{"compound": "rhombohedral SrAsH", "space_group": "R3m, no. 160", "system": "biaxially strained by +1.5% in the (0001) plane", "method": "vdW-DF-cx", "effective mass of electrons [m₀]": 0.35}
{"compound": "trigonal Al₅InN₆", "space_group": "P3m1, no. 156", "system": "biaxially strained by -2% in the (0001) plane", "method": "DFT (r2SCAN)", "effective mass of electrons [m₀]": 0.47}